Within PBEsol on HSE06 geometries, mercury at the aluminum position (HgAl) in wurtzite AlN in P6₃mc (charge +1, spin 1, about Cs symmetry, nucleus: Al with 4 N at 1.87 to 1.92 Å, 1.92 Å from the atom with the most spin) (remark: the isotropic part lacks core polarization) is found to have an a_iso(²⁷Al) of -7.00 MHz and a ²⁷Al anisotropic hyperfine constant b (A∥ = a + 2b) of 0.54 MHz.
A complex of gallium at the aluminum position and magnesium at the aluminum position (GaAl–MgAl) in α-Al₂O₃ in R-3c (charge 0, spin 1/2, about C1 symmetry, nucleus: Al with 6 O at 1.83 to 2.00 Å, 1.95 Å from the atom with the most spin) was studied in r2SCAN on HSE06 geometries (remark: the isotropic part lacks core polarization), where its a_iso(²⁷Al) equals -12.3 MHz and its ²⁷Al anisotropic hyperfine constant b (A∥ = a + 2b) equals 0.63 MHz.